With PBEsol with spin–orbit coupling + Landauer transport, we obtain for the Σ83 (735)[11-2] symmetric tilt grain boundary in rock-salt TaC (remark: the same calculation in r2SCAN missed its lab check on pure metals' clean boundaries) an AR of 1.40 fΩ m², an average probability of electron reflection of 60.9 % and a conductance per area from the Landauer formula of 0.4341 ×10¹⁵ S/m².

Calculations on the (31-41) twin boundary in hcp Ti with LDA + Landauer transport (remark: the same calculation in r2SCAN missed its lab check; may depend on the cell's size; its magnetic state is unsure) yield an AR of 2.62 fΩ m², an average probability of electron reflection of 62.5 % and a conductance per area from the Landauer formula of 0.2384 ×10¹⁵ S/m².

With r²SCAN + Landauer transport, we obtain for the bcc Mo(110) / 4 atomic planes of CsCl-type RuAl(110) / bcc Mo(110) junction (listed from the bottom up, matched at 4:2:4 surface cells, strained by up to 2.8%, close-packed rows parallel) (remark: this method missed its lab check on sharp joins of pure metals; an idealized interface) an AR of 5.59 fΩ m², an average probability of electron reflection of 87.4 % and a conductance per area from the Landauer formula of 0.1563 ×10¹⁵ S/m².

Calculations on the bcc W(110) / δ-Ni2Si(010) junction (listed from the bottom up, matched at 9:2 surface cells, strained by up to 2.1%, each crystal's close-packed rows turned from the last one's by 6°) with r²SCAN + Landauer transport (remark: this method missed its lab check on sharp joins of pure metals; an idealized interface) yield an AR of 2.48 fΩ m², a R̄ (incident from bottom W) of 66.6 %, a mean electron reflection probability for incidence from the upper Ni$_2$Si of 63.2 % and a conductance per area from the Landauer formula of 0.2612 ×10¹⁵ S/m².

With r²SCAN + Landauer transport, we obtain for the CsCl-type NiAl(110) / about 10 Å of melt-quenched TaN / CsCl-type NiAl(110) junction (the lowest in energy of 3 small samples, listed from the bottom up, close-packed rows parallel) (remark: this method missed its lab check on sharp joins of pure metals; a learned potential made the glass) an AR of 3.60 fΩ m², an average probability of electron reflection of 78.8 % and a conductance per area from the Landauer formula of 0.2190 ×10¹⁵ S/m².

Calculations on the Σ3 (55-7)/(-1-13)[1-10] asymmetric tilt grain boundary in fcc Au with PBEsol + Landauer transport (remark: the same calculation in r2SCAN missed its lab check; a lower structure may exist; may depend on the cell's size) yield an AR of 0.259 fΩ m², an average electron reflection coefficient, incident from the (55$\bar{7}$) grain of 16.9 %, an average electron reflection coefficient, incident from the ($\bar{1}$$\bar{1}$3) grain of 19.6 % and a conductance per area from the Landauer formula of 0.7042 ×10¹⁵ S/m².

With PBEsol + Landauer transport, we obtain for the Σ5 (110)/(7-10)[001] asymmetric tilt grain boundary in fcc Cu (remark: the same calculation in r2SCAN missed its lab check) an AR of 0.209 fΩ m², an average electron reflection coefficient, incident from the (110) grain of 21.1 %, an average electron reflection coefficient, incident from the (7$\bar{1}$0) grain of 17.6 % and a conductance per area from the Landauer formula of 0.9265 ×10¹⁵ S/m².

Calculations on the Σ11 (110)/(-7 -7 12)[1-10] asymmetric tilt grain boundary in bcc Mo with r²SCAN + Landauer transport (remark: this method missed its lab check; may not be converged) yield an AR of 1.06 fΩ m², an average electron reflection coefficient, incident from the (110) grain of 54.8 %, an average electron reflection coefficient, incident from the ($\bar{7}$ $\bar{7}$ 12) grain of 56.4 % and a conductance per area from the Landauer formula of 0.5235 ×10¹⁵ S/m².

Calculations on the symmetric tilt grain boundary in hcp Hf with tilt axis [1$\bar{1}$00] and grain boundary plane (11$\bar{2}$7) with r²SCAN + Landauer transport (remark: this method missed its lab check; may depend on the cell's size) yield an AR of 2.07 fΩ m², an average probability of electron reflection of 54.2 % and a conductance per area from the Landauer formula of 0.2621 ×10¹⁵ S/m².

Calculations on the asymmetric 90° grain boundary (1 -1 0)/(0 0 -1) in D023 Al3Zr with PBEsol + Landauer transport (remark: the same calculation in r2SCAN missed its lab check on pure metals' clean boundaries; a form of nearly equal energy has another resistance) yield an AR of 3.59 fΩ m², an average electron reflection coefficient, incident from the (1 $\bar{1}$ 0) grain of 64.2 %, an average electron reflection coefficient, incident from the (0 0 $\bar{1}$) grain of 46.8 % and a conductance per area from the Landauer formula of 0.1547 ×10¹⁵ S/m².

Calculations on the hcp Ru(0001) / about 15 Å of melt-quenched TaN / hcp Ru(0001) junction (mean of 3 small samples, listed from the bottom up, close-packed rows parallel) with r²SCAN + Landauer transport (remark: this method missed its lab check on sharp joins of pure metals; a learned potential made the glass) yield an AR of 6.90 fΩ m².

Calculations on the Σ5 (310)[001] symmetric tilt grain boundary in fcc Ag with PBEsol + Landauer transport (remark: the same calculation in r2SCAN missed its lab check) yield an AR of 0.159 fΩ m², an average probability of electron reflection of 12.3 % and a conductance per area from the Landauer formula of 0.7699 ×10¹⁵ S/m².

Calculations on the asymmetric 78° grain boundary (1 -3 -1)/(-4 2 -1) in MnP-type RhSi with r²SCAN + Landauer transport (remark: this method missed its lab check on pure metals' clean boundaries; a lower structure may exist) yield an AR of 5.13 fΩ m², an average electron reflection coefficient, incident from the (1 $\bar{3}$ $\bar{1}$) grain of 70.5 %, an average electron reflection coefficient, incident from the ($\bar{4}$ 2 $\bar{1}$) grain of 56.3 % and a conductance per area from the Landauer formula of 0.1236 ×10¹⁵ S/m².

Calculations on the Ir/Ir via interface, fcc (111) on both sides, with 12.1 F atoms/nm² at the interface (listed from the bottom up, close-packed rows parallel, the two leads twinned) with PBEsol with spin–orbit coupling + Landauer transport (remark: the same calculation in r2SCAN missed its lab check on sharp joins of pure metals; an idealized interface) yield an AR of 1.12 fΩ m², an average probability of electron reflection of 66.9 % and a conductance per area from the Landauer formula of 0.5990 ×10¹⁵ S/m².

Calculations on bcc-Mo(110)/W$_2$N/bcc-Mo(110) with a roughly 10 Å melt-quenched W$_2$N layer (the lowest in energy of 3 small samples, listed from the bottom up, close-packed rows parallel) with r²SCAN + Landauer transport (remark: this method missed its lab check on sharp joins of pure metals; a learned potential made the glass; the film has reacted with the leads) yield an AR of 3.10 fΩ m², an average probability of electron reflection of 78.2 % and a conductance per area from the Landauer formula of 0.2522 ×10¹⁵ S/m².

With LAK + Landauer transport, we obtain for the MoSi$_2$(110)/H/MoSi$_2$(110) contact (C11b leads, 7.1 H atoms/nm²) (listed from the bottom up, close-packed rows parallel) (remark: the same calculation in r2SCAN missed its lab check on sharp joins of pure metals; an idealized interface; sensitive to the cell, as the crystal has few channels; a lower structure may exist) an AR of 14.8 fΩ m², an average probability of electron reflection of 60.7 % and a conductance per area from the Landauer formula of 0.04097 ×10¹⁵ S/m².

With PBEsol + Landauer transport, we obtain for the symmetric tilt grain boundary in hcp Os with tilt axis [1$\bar{2}$10] and grain boundary plane (30$\bar{3}$1) (remark: the same calculation in r2SCAN missed its lab check) an AR of 1.06 fΩ m², an average probability of electron reflection of 55.8 % and a conductance per area from the Landauer formula of 0.5242 ×10¹⁵ S/m².

Calculations on the CsCl-type RhAl(110) / 4 atomic planes of rock-salt TiN(001) / CsCl-type RhAl(110) junction (listed from the bottom up, matched at 7:10:7 surface cells, strained by up to 1%, each crystal's close-packed rows turned from the last one's by 9° then 9°) with r²SCAN + Landauer transport (remark: this method missed its lab check on sharp joins of pure metals; an idealized interface) yield an AR of 6.69 fΩ m², an average probability of electron reflection of 73.0 % and a conductance per area from the Landauer formula of 0.1091 ×10¹⁵ S/m².

With r²SCAN + Landauer transport, we obtain for the L12 Al3Sc(111) / MnP-type NiSi(010) junction (listed from the bottom up, strained by up to 1.9%, each crystal's close-packed rows turned from the last one's by 14°) (remark: this method missed its lab check on sharp joins of pure metals; an idealized interface) an AR of 1.78 fΩ m², a mean electron reflectivity (incidence from the lower Al$_3$Sc) of 49.4 %, a mean electron reflection probability for incidence from the upper NiSi of 49.8 % and a conductance per area from the Landauer formula of 0.2790 ×10¹⁵ S/m².

With LAK + Landauer transport, we obtain for the (30-32) twin boundary in WC-type WC (remark: the same calculation in r2SCAN missed its lab check on pure metals' clean boundaries) an AR of 10.9 fΩ m², an average probability of electron reflection of 69.5 % and a conductance per area from the Landauer formula of 0.06366 ×10¹⁵ S/m².

With LAK + Landauer transport, we obtain for the Σ59 (7-13)[11-2] symmetric tilt grain boundary in rock-salt ZrN (remark: the same calculation in r2SCAN missed its lab check on pure metals' clean boundaries) an AR of 1.63 fΩ m², an average probability of electron reflection of 64.2 % and a conductance per area from the Landauer formula of 0.3946 ×10¹⁵ S/m².

Calculations on the Σ19 (116)[1-10] symmetric tilt grain boundary in bcc W with PBEsol with spin–orbit coupling + Landauer transport (remark: the same calculation in r2SCAN missed its lab check) yield an AR of 1.42 fΩ m², an average probability of electron reflection of 53.6 % and a conductance per area from the Landauer formula of 0.3773 ×10¹⁵ S/m².

With PBEsol + Landauer transport, we obtain for the hcp Ru(0001) / L12 Al3Zr(111) junction (listed from the bottom up, matched at 13:3 surface cells, strained by up to 1.3%, each crystal's close-packed rows turned from the last one's by 16°) (remark: the same calculation in r2SCAN missed its lab check on sharp joins of pure metals; an idealized interface) an AR of 1.72 fΩ m², a R̄ (incident from bottom Ru) of 77.3 %, a mean electron reflection probability for incidence from the upper Al$_3$Zr of 52.3 % and a conductance per area from the Landauer formula of 0.3774 ×10¹⁵ S/m².

With PBEsol + Landauer transport, we obtain for an asymmetric grain boundary in Os$_2$Al$_3$-type Ru$_2$Al$_3$ with boundary planes (1 $\bar{3}$ 10) and (1 $\bar{1}$ $\bar{6}$) and a misorientation angle of 68° (remark: the same calculation in r2SCAN missed its lab check on pure metals' clean boundaries; a lower structure may exist; a form of nearly equal energy has another resistance) an AR of 2.72 fΩ m², an average electron reflection coefficient, incident from the (1 $\bar{3}$ 10) grain of 55.3 %, an average electron reflection coefficient, incident from the (1 $\bar{1}$ $\bar{6}$) grain of 54.4 % and a conductance per area from the Landauer formula of 0.2018 ×10¹⁵ S/m².

With r²SCAN + Landauer transport, we obtain for the Σ15 (5-12)[11-2] symmetric tilt grain boundary in rock-salt TiN (remark: this method missed its lab check on pure metals' clean boundaries) an AR of 2.37 fΩ m², an average probability of electron reflection of 74.4 % and a conductance per area from the Landauer formula of 0.3135 ×10¹⁵ S/m².

Calculations on the Σ13 (510)[001] symmetric tilt grain boundary in CsCl-type RhAl with LAK + Landauer transport (remark: the same calculation in r2SCAN missed its lab check on pure metals' clean boundaries) yield an AR of 3.19 fΩ m², an average probability of electron reflection of 58.7 % and a conductance per area from the Landauer formula of 0.1843 ×10¹⁵ S/m².

Calculations on the MoP (41$\bar{5}$1) twin boundary (WC type) with LAK + Landauer transport (remark: the same calculation in r2SCAN missed its lab check on pure metals' clean boundaries) yield an AR of 3.92 fΩ m², an average probability of electron reflection of 69.9 % and a conductance per area from the Landauer formula of 0.1782 ×10¹⁵ S/m².

Calculations on the Σ3 (110)/(114)[1$\bar{1}$0] ATGB in CsCl-type RuAl with r²SCAN + Landauer transport (remark: this method missed its lab check on pure metals' clean boundaries) yield an AR of 1.34 fΩ m², an average electron reflection coefficient, incident from the (110) grain of 64.9 %, an average electron reflection coefficient, incident from the (114) grain of 63.5 % and a conductance per area from the Landauer formula of 0.4788 ×10¹⁵ S/m².

Calculations on the CsCl-type NiAl(110) / 6.9 N atoms per nm² / CsCl-type NiAl(110) junction (listed from the bottom up, close-packed rows parallel) with PBEsol + Landauer transport (remark: the same calculation in r2SCAN missed its lab check on sharp joins of pure metals; an idealized interface; a lower structure may exist) yield an AR of 1.20 fΩ m², an average probability of electron reflection of 55.3 % and a conductance per area from the Landauer formula of 0.4605 ×10¹⁵ S/m².

With r²SCAN + Landauer transport, we obtain for the hcp Ru(0001) / 2.4 O atoms per nm² / CsCl-type NiAl(110) junction (listed from the bottom up, matched at 13:7 surface cells, strained by up to 1.1%, close-packed rows parallel) (remark: this method missed its lab check on sharp joins of pure metals; an idealized interface; a lower structure may exist) an AR of 1.34 fΩ m², a R̄ (incident from bottom Ru) of 72.1 %, a mean electron reflection probability for incidence from the upper NiAl of 54.1 % and a conductance per area from the Landauer formula of 0.4718 ×10¹⁵ S/m².

With r²SCAN + Landauer transport, we obtain for the fcc Cu(111) / fcc Ir(111) junction (listed from the bottom up, matched at 13:12 surface cells, strained by up to 1.7%, each crystal's close-packed rows turned from the last one's by 16°) (remark: this method missed its lab check; an idealized interface) an AR of 0.486 fΩ m², a R̄ (incident from bottom Cu) of 24.4 %, a mean electron reflection probability for incidence from the upper Ir of 57.1 % and a conductance per area from the Landauer formula of 0.8395 ×10¹⁵ S/m².

With PBEsol + Landauer transport, we obtain for O at 3.2 atoms per nm² sandwiched by CsCl-type IrAl(110) on either side (listed from the bottom up, close-packed rows parallel) (remark: the same calculation in r2SCAN missed its lab check on sharp joins of pure metals; an idealized interface) an AR of 4.69 fΩ m², an average probability of electron reflection of 60.1 % and a conductance per area from the Landauer formula of 0.1282 ×10¹⁵ S/m².